Simulation summary

Task: estimate the DFT-PBE result for a neutral Cu monovacancy in Hf-Co-Cu compound Hf<sub>2</sub>CoCu (space group P4/mmm) (32-site supercell, all Δμ = 0 relative to the elemental phases) (remark: doubtful: it includes the strain energy of another functional's geometry).
Answer: ΔE<sub>f</sub> 0.7 eV

Task: estimate the DFT (LDA) result for the neutral Li interstitial in barium calcium tungsten oxide Ba<sub>2</sub>CaWO<sub>6</sub> (space group I4/m) (30-site supercell, all Δμ = 0 relative to the elemental phases).
Answer: ΔE<sub>f</sub> 0.8 eV

Task: estimate the DFT-r2SCAN result for a neutral As self-interstitial in In<sub>3</sub>As<sub>2</sub>Sb (space group I-4m2) (30-site supercell, all Δμ = 0 relative to the elemental phases) (remark: doubtful: it includes the strain energy of another functional's geometry).
Answer: ΔE<sub>f</sub> 2.6 eV

Task: estimate the DFT (LDA) result for a neutral Mg monovacancy in ordered MgS<sub>0.5</sub>Se<sub>0.5</sub> (space group P-4m2) (32-site supercell, all Δμ = 0 relative to the elemental phases) (remark: doubtful: it includes the strain energy of another functional's geometry).
Answer: ΔE<sub>f</sub> 5.9 eV

Task: estimate the DFT-PBEsol result for neutral Zn on the Mg site in ordered Mg<sub>0.5</sub>Zn<sub>0.5</sub>O (space group P3m1) (36-site supercell, all Δμ = 0 relative to the elemental phases).
Answer: ΔE<sub>f</sub> 2.4 eV

Q: What does LAK give for a neutral Ge-on-Si antisite (next to 1 Ge and 3 Sn) in Si4Ge3Sn (space group P3m1) (32-atom cell, from the pure elements) (remark: doubtful: it includes the strain energy of another functional's geometry)?
A: The ΔE<sub>f</sub> is 0.0 eV.

Q: What does DFT (LDA) give for a neutral Pt monovacancy (next to 4 Ge and 4 Ti) in Pt<sub>2</sub>Ti<sub>2</sub>SiGe (space group P-4m2) (24-site supercell, all Δμ = 0 relative to the elemental phases)?
A: The ΔE<sub>f</sub> is 3.1 eV.

Q: What does SevenNet-0 (machine-learned potential) give for a neutral Sn monovacancy (6-fold site) in spinel Sn<sub>3</sub>N<sub>4</sub> (Sn-rich case, periodic cell with 28 atoms)?
A: The ΔE<sub>f</sub> is 7.3 eV.

Task: estimate the DFT-PBE result for a neutral Sc monovacancy in scandium niobium silicide ScNbSi<sub>4</sub> (space group I4/mmm) (24-site supercell, all Δμ = 0 relative to the elemental phases) (remark: doubtful: it includes the strain energy of another functional's geometry).
Answer: ΔE<sub>f</sub> 2.6 eV

Task: estimate the DFT-PBEsol result for a neutral Sc monovacancy in zinc blende ScN (N-rich case, periodic cell with 32 atoms).
Answer: ΔE<sub>f</sub> 6.5 eV

Task: estimate the DFT-PBEsol result for a neutral S monovacancy in B1 PbS (S-rich case, periodic cell with 32 atoms).
Answer: ΔE<sub>f</sub> 2.1 eV

Task: estimate the DFT-PBEsol result for a neutral Ge monovacancy (site 3 of 3) in ordered Ge<sub>1.5</sub>Si<sub>1.5</sub>N<sub>4</sub> (space group Pm) (28-site supercell, all Δμ = 0 relative to the elemental phases).
Answer: ΔE<sub>f</sub> 9.5 eV

Task: estimate the PET-MAD-S 1.6 (machine-learned potential) result for a neutral S vacancy (site 1 of 8) in CdHgZn6S8 (space group P3m1) (48-atom cell, from the pure elements).
Answer: ΔE<sub>f</sub> 2.3 eV

Task: estimate the PBE+D3(BJ) result for a neutral Li interstitial in cubic ZnIn2S4 (space group Fd-3m) (28-atom cell, from the pure elements) (remark: doubtful: it includes the strain energy of another functional's geometry).
Answer: ΔE<sub>f</sub> -0.9 eV

Task: estimate the PET-MAD-S 1.6 (machine-learned potential) result for neutral S on the P site in Nb<sub>4</sub>C<sub>2</sub>PS (space group P-6m2) ((0001) biaxial strain ε = +2.4%, 32-atom cell, relative to the pure elements).
Answer: ΔE<sub>f</sub> -0.3 eV

Task: estimate the DFT-PBEsol result for neutral aluminum on the copper site (Al_Cu) in hexagonal CuAl2SiN4 (space group No. 187) (pure-element reservoirs, 32-atom supercell).
Answer: ΔE<sub>f</sub> -4.0 eV